{"formula": "hydroxylated α-Al2O3(0001), with 15.3 bridging OH per nm²", "case": "C atom (in a molecule with no bond to the surface; bonded to H, 2 C and Hf; one of 8 alike) of intact adsorbed Hf(MeCp)2Me(OMe), coverage 0.73 per nm²", "xc": "PBEsol ΔSCF on r2SCAN+rVV10 geometries", "remark": "not checked against measurements", "core-level C 1s binding-energy shift (relative to C bonded to H, 2 C and Hf in gaseous Hf(MeCp)2Me(OMe), a mean over 8 such atoms) [eV]": -0.80}
{"formula": "the gas-phase oxidative addition CuCp + Si2H6 → Cu(SiH3)2Cp", "xc": "ωB97M-V//ωB97X-D3(BJ)", "remark": "this method missed its lab check on transition metals' reaction enthalpies; the bond is only partly broken in the product", "Δ_rG(300 °C, 1 bar) [kJ/mol]": -23.3, "Δ_rG(400 °C, 1 bar) [kJ/mol]": -7.9}
{"formula": "cubic ordered Ga0.875Al0.125As", "sg": "F-43m, cubic", "case": "Ge substituting for Ga, ordered alloy, 4a site coordinated by 4 As at an average distance of 2.46 Å, under the growth conditions most favorable for this defect, Δμ_Ge = -0.05 eV and Δμ_Ga = -0.83 eV relative to the elemental phases", "xc": "r2SCAN with HSE06 band edges", "remark": "not checked against measurements", "defect formation energy at the valence band maximum (q = +1) [eV]": -0.40, "defect formation energy at the valence band maximum (q = -1) [eV]": 3.04, "energy of defect formation with the Fermi level at the gap centre [eV]": 0.35}
{"formula": "H elimination from adsorbed SiHF3 to adsorbed SiF3 on Si-terminated ZrSi2(021) (lattice axes c < a < b)", "xc": "harmonic transition-state theory on RPBE//rev-vdW-DF2", "log10(k_f/s⁻¹) at 200 °C": 7.1, "log10(k_f/s⁻¹) at 300 °C": 7.9, "log10(k_f/s⁻¹) at 400 °C": 8.5, "log10 k_b (s⁻¹ per site, unit coverages) at 300 °C": 2.0, "log10 of the reactive sticking coefficient at 300 °C": -8.1}
{"formula": "baddeleyite-type HfO2", "case": "H in an interstitial position adjacent to Y substituting for Hf, most favourable atomic arrangement for each defect charge", "xc": "HSE06", "remark": "the pair may not be bound; not checked against measurements", "transition level ε(-2/0) measured from the VBM [eV]": 4.30, "pressure derivative of the (0/-2) level position above the valence-band maximum [meV/GPa]": 9, "∂(E_CBM − ε(0/-2))/∂P [meV/GPa]": -8}
{"formula": "amorphous In-Zn-O with In:Zn = 1:5", "case": "O atom (bonded to 4 Zn; 3.50 Å from the defect) at an O vacancy (charge +2; the missing O was bonded to 4 Zn; nearest metals Zn at 1.9 Å, Zn at 1.9 Å, Zn at 2.1 Å, Zn at 2.3 Å and Zn at 3.4 Å)", "xc": "r2SCAN", "remark": "such values missed their lab check; a learned potential made the glass; includes a lasting rearrangement of the glass", "nuclear quadrupole coupling constant C_Q of ¹⁷O [MHz]": -2.24, "asymmetry parameter η of the electric field gradient tensor": 0.42}
{"formula": "NbAl3", "sg": "I4/mmm", "case": "S migration by the interstitial mechanism, in the fastest direction, nearly isotropic", "xc": "r2SCAN + harmonic transition-state theory", "remark": "not checked against measurements; most of the impurity would be trapped at vacancies, so a measured diffusivity would be lower; reaching this path from the most stable site may cost more", "log10 of the diffusion coefficient in m²/s at 100 °C": -20.3, "log10 of the diffusion coefficient in m²/s at 400 °C": -14.0, "log10 of the diffusion coefficient in m²/s at 800 °C": -10.9, "effective activation energy of diffusivity, −k_B d(ln D)/d(1/T), at 400 °C [eV]": 1.09, "log₁₀ of the diffusivity prefactor in m²/s at 400 °C": -5.8}
{"formula": "slab of Ge(111) whose top-layer atoms are each capped with one H", "case": "etch step (*Ge)SiH2F → *GeH + SiHF(g) (SiHF leaving), 1.25 nm² slab model", "xc": "r2SCAN+rVV10", "remark": "this method missed its lab check on barriers; the products lie above the transition state; the saddle covers only part of the step", "activation energy [eV]": 1.95, "overall energy barrier (largest increase from any state to a subsequent one, including desorption) [eV]": 2.69}